Computed values

When tetragonal Zr-Cu-Ga compound Zr₄CuGa(101) surface [P4/mcc, #124] (4.1 Å thick film) is calculated with DFT-r2SCAN, the surface formation energy is 1.7 J/m2.
When the (0001) surface of D019 MoCo3 [P63/mmc] (6.0 Å film) is calculated with DFT-PBEsol, the surface formation energy is 3.0 J/m2.
We ran PET-OMat-S (machine-learned potential) on triclinic Li₂Ga₂₂Ge₃ (lithium gallium germanide) [P1, #1] (long dopant–dopant distance) (remark: doubtful: the cells may differ in a second way, such as a distortion that only some of them made, so their differences needn't come from the stated change) and found that its pair interaction energy (negative = attractive) is -0.202 eV.
We ran DFT (LDA) on phosphorus substituting for sulfur (P_S) (site 4 of 7) in trigonal NbW₃S₇Te [P3m1, #156] (1 in every 21 substituted) and found that its near-Fermi-level density of states (DOS, window half-width ≈ 0.4 eV) is 0.322 states/eV per atom.
We ran DFT-r2SCAN on a neutral hydrogen interstitial (Hᵢ) in tetragonal Ti₃IrO (titanium iridium oxide) [I4/mcm, #140] (30-atom simulation cell) and found that its near-Fermi-level density of states (DOS, window half-width ≈ 0.4 eV) is 0.752 states/eV per atom.
We ran rev-vdW-DF2 on the (001) surface plane of cubic LuB₁₂ (lutetium boride) [Fm3̄m, #225] (11.1 Å thick film) and found that its WF is 5.6 eV. In the lab, LuB12 (phase not stated) shows a work function of 4.3 eV (compact sample, effective value at 1900 K, thermionic emission).
We ran DFT-r2SCAN on rhombohedral Ba-Ga-Al compound Ba₂GaAl [R3m, #160] and found that its cell length a is 4.499 Å and its c lattice constant is 27.83 Å.
We ran PET-MAD-S 1.6 (machine-learned potential) on monoclinic Ba₂ZnNAs(010) surface [P2₁/m, #11] (8.3 Å thick film) and found that its surface formation energy is 0.8 J/m2.
When tetragonal CaRu₂As₂ (calcium ruthenium arsenide) [I4/mmm, #139] is calculated with PET-OMat-S (machine-learned potential), the enthalpy of formation is -0.6 eV atom⁻¹.
When the (110) surface plane of tetragonal RbAlO₂ (rubidium aluminum oxide) [I4̄2d, #122] (7.9 Å thick film) is calculated with WC, the electron affinity χ is 1.5 eV.
When hexagonal Sc-Ni-Pt-Cu compound Sc₃NiPtCu₃ [P6̄2c, #190] is calculated with DFT-PBEsol, the near-Fermi-level density of states (DOS, window half-width ≈ 0.4 eV) is 0.719 states/eV per atom and the ΔH_mix relative to Sc₃Ni₂Cu₃ (P6̄2m) and Sc₃Pt₂Cu₃ (P6̄2m) is 10.37 meV per atom.
We ran MACE-MPA-0 (machine-learned potential) on tetragonal Mn-Au-Al-In compound Mn₂Au₁₀AlIn [I4/mmm, #139] and found that its Debye temperature derived from elastic moduli is 126.9 K.